Computed values

the F-decorated V_As near the interface between Al2O3 and cation-terminated In0.5Ga0.5As(001) (7.9 Å into the In0.5Ga0.5As from interface 1, the upper cation-terminated (001) face of In0.5Ga0.5As against Al2O3) was studied in r²SCAN (remark: one site in one model; not checked against measurements), where its energy of reaction for passivation, with the atomic chemical potential fixed by F2 molecules and EF at the centre of the In0.5Ga0.5As band gap (negative if energy is released) equals -3.94 eV and its reaction energy for defect + HF → passivated defect + 1/2 H2 (negative if exothermic), Fermi level at midgap of In0.5Ga0.5As equals -1.13 eV.
an O vacancy with added F near the interface of amorphous HfO2 on amorphous SiO2 (0.8 Å into the amorphous SiO2 from interface 1) was studied in r²SCAN (remark: one site in one model; not checked against measurements), where its passivation energy with respect to molecular F2 for EF at midgap of amorphous HfO2 (exothermic < 0) equals -4.19 eV and its ΔE_pass for HF → passivated defect + 1/2 H2, EF at midgap of a-HfO2 (negative = exothermic) equals -1.38 eV.
Within HSE, a regular Si-Si bond with added 2 F near the interface of SiO2 on Si0.75Ge0.25(001) strained to Si (1.6 Å into the Si0.75Ge0.25 from interface 1) (remark: one site in one model; its depth differs with its charge; not checked against measurements) is found to have an energy of reaction for passivation, with the atomic chemical potential fixed by F2 molecules and EF at the centre of the Si0.75Ge0.25 band gap (negative if energy is released) of -7.65 eV and a passivation reaction energy (negative if exothermic) from 2 HF, releasing H2 (Fermi level at mid-gap of Si0.75Ge0.25) of -1.84 eV.
a regular As-As bond with added F near the interface of Al2O3 on As-terminated GaAs(001) (1.0 Å into the GaAs from interface 1, the upper As-terminated (001) face of GaAs against Al2O3) was studied in r²SCAN (remark: one site in one model; the passivant doesn't stay bonded at the defect; the defect moves or rebonds away from this site; includes a wider rearrangement of the stack; not checked against measurements), where its energy of reaction for passivation, with the atomic chemical potential fixed by F2 molecules and EF at the centre of the GaAs band gap (negative if energy is released) equals -4.55 eV and its reaction energy for defect + HF → passivated defect + 1/2 H2 (negative if exothermic), Fermi level at midgap of GaAs equals -1.73 eV.